r2SCAN meta-GGA predicts that monoclinic La3Al2Ge2 in C2/m has an unscreened free-carrier plasma energy ħω_p of 2.56 eV, a minimum principal-axis bare plasma energy ħω_p,min of 2.43 eV, a position of the lowest plasmon resonance of 13.19 eV, a total solar absorptance of an opaque surface of 50 %, a luminous transmittance of a 10 nm thick film of 25 % and a hyperbolic spectral bandwidth Δ(ħω) of 0.00 eV.
r2SCAN meta-GGA gives Sc3AgAl2 in P4/mmm a shear modulus μ of 37.2 GPa, a tensile modulus of 97.0 GPa, a transverse contraction ratio of 0.30, a density of 4.20 g/cm^3, a bulk modulus of 82.4 GPa and a universal elastic anisotropy (A_U) of 6.4.
r2SCAN meta-GGA gives orthorhombic BaAcMnS4 in Cmcm a normalized first moment of the occupied Ac 5f projected density of states about E_F of -2.64 eV, a S 3p orbital occupancy per atom of 4.9 and a normalized first moment of the occupied S 3p projected density of states about E_F of -2.70 eV.
r²SCAN+U shifted to the HSE06 gap gives trigonal Cu2CoGaO4 in P-3m1 an ordinary index n_o at 589 nm (E ⊥ c) of 2.78 and a refractive index at 589 nm for light polarized along c of 2.48.
r2SCAN meta-GGA gives tetragonal BaLaIn2 in P4/mmm a Ba 5p orbital occupancy per atom of 5.9, a normalized first moment of the occupied Ba 5p projected density of states about E_F of -14.23 eV, a La 5d orbital occupancy per atom of 2.2, a normalized first moment of the occupied La 5d projected density of states about E_F of -1.89 eV, a La 4f orbital occupancy per atom of 0.1 and a normalized first moment of the occupied La 4f projected density of states about E_F of -1.00 eV.
r²SCAN+U predicts that orthorhombic NiScAlO4 in Imma has a conduction-band density-of-states effective mass of 3.1 m₀, an effective DOS N_c (T = 300 K) of 1.4e+20 cm^-3, a CB1–CB2 separation within the CBM spin channel of 0.00 eV, a hole effective mass of 1.9 m₀, a hole DOS mass m_dh of 4.2 m₀ and an effective DOS N_v (T = 300 K) of 2.2e+20 cm^-3.
r²SCAN+U gives trigonal NaCaPuBr6 in P-31c a magnetic moment of 0.6 Bohr magnetons per atom.
r²SCAN+U predicts that triclinic Mn7(HPO4)4(PO4)2 in P-1 has a mean atoms-in-molecules (AIM) charge on Mn of 1.61 e, a mean atoms-in-molecules (AIM) charge on H of 0.66 e, a mean atoms-in-molecules (AIM) charge on P of 3.88 e and a mean atoms-in-molecules (AIM) charge on O of -1.55 e.
r2SCAN meta-GGA predicts that SrLaPd5Ge2 in P4/mmm has a worst-axis ρ_0λ of 15.4 ×10⁻¹⁶ Ω m².
r2SCAN meta-GGA gives Ti4NiGe3 in I4/mcm a worst-axis ρ_0λ of 24.9 ×10⁻¹⁶ Ω m² and a spin polarization P of the electric current of 5 %.
r2SCAN meta-GGA gives Y4RuCu2In in R-3m an abs(C_Q) for Cu of 3.36 MHz, a frequency of the uppermost Cu NQR line of 1.68 MHz, an electric field gradient (EFG) V_zz at indium nuclei of -5.94 ×10²¹ V/m², a quadrupole asymmetry parameter for indium of 0.00, an abs(C_Q) for In of 111 MHz and a frequency of the uppermost In NQR line of 18.5 MHz.
r²SCAN+rVV10 gives rhombohedral RaSrI4 in R-3m an E_hull of 53 meV per atom, a cohesive energy of the solid of 3.53 eV/atom, a density of 4.95 g/cm^3 and a formation energy per atom including spin-orbit coupling of -1.935 eV/atom.
r²SCAN+U gives Ba2NdMoO6 in C2/m a Mo–O nearest-neighbor distance of 1.91 Å, a Nd–O nearest-neighbor distance of 2.33 Å and a Ba–O nearest-neighbor distance of 2.77 Å.
HSE06 hybrid DFT gives triclinic Li3Ni3FeO8 in P-1 a calculated smallest direct gap of 2.35 eV.
r²SCAN+rVV10 predicts that monoclinic K2CuP3S9 in P2_1/c has a m_e* along b of 0.78 m₀, a m_e* (⊥ ab) of 1.6 m₀ and a conduction-band effective mass along a of 4.0 m₀.
r2SCAN meta-GGA gives rhombohedral Pd3AuSn6 in R-3m a bulk modulus B of 92 GPa.
r2SCAN meta-GGA gives tetragonal Cu5AlP in P4/mmm a ⟨ε_2^inter⟩ (800–2500 nm) of 28.
r2SCAN meta-GGA predicts that orthorhombic Pd3CrO6 in Cmmm has a mean atoms-in-molecules (AIM) charge on Pd of 1.23 e, a mean atoms-in-molecules (AIM) charge on Cr of 1.86 e and a mean atoms-in-molecules (AIM) charge on O of -0.93 e.
r²SCAN+rVV10 shifted to the HSE06 gap predicts that RbKPu2Cl8 in P2/m has a direct optical absorption onset E_onset at 1 μm⁻¹ of 5.54 eV, a calculated offset of the absorption onset above the band gap of 1.88 eV, a direct optical absorption onset E_onset at 10 μm⁻¹ of 6.20 eV, an α_dir(589 nm) of 0.00 per μm and an ideal solar cell efficiency for a 0.5 μm thick absorber with direct absorption only of 0.0 %.
r²SCAN+rVV10 predicts that Ba3Pd4Bi2Sb2 in P-3m1 has a Pd–Bi nearest-neighbor distance of 2.64 Å, a Pd–Sb nearest-neighbor distance of 2.66 Å, a Ba–Pd nearest-neighbor distance of 3.50 Å and a Ba–Sb nearest-neighbor distance of 3.50 Å.
r²SCAN+rVV10 gives tetragonal Rb3Cd2Br7 in I4/mmm a calculated energy gap of 2.2 eV.
r2SCAN meta-GGA predicts that tetragonal Ta2VMo in P4/mmm has a real part of the dielectric function at 633 nm of -0.57 and an absorptive part ε_2 of the complex permittivity for 633 nm light of 18.
r²SCAN+rVV10 gives Tl3PbBr5 in P41 a mean atoms-in-molecules (AIM) charge on Tl of 0.68 e, a mean atoms-in-molecules (AIM) charge on Pb of 1.20 e and a mean atoms-in-molecules (AIM) charge on Br of -0.65 e.
r2SCAN meta-GGA gives trigonal Cs3Na2CuF9 in P-3m1 a magnetic moment of 0.2 Bohr magnetons per atom.